{"formula": "delta-Pd2Al3", "case": "at 3 GPa", "xc": "GGA-PBEsol", "lowest optical phonon at the zone centre (negative if imaginary) [cm⁻¹]": 153.2}